DFT results

crystal  symmetry  case  functional  lattice constant a [Å]  b [Å]  unit-cell parameter c [Å]  crystallographic density Dx [g/cm3]  nearest-neighbor distance averaged over all atoms [Å]  min. Nb–1NN distance [Å]
ordered Ta₀.₅Nb₀.₅P  Pc  biaxial ε∥ = +1.5%, (001) plane  DFT (PBEsol)  4.761  4.761  6.063  8.824  2.523  2.522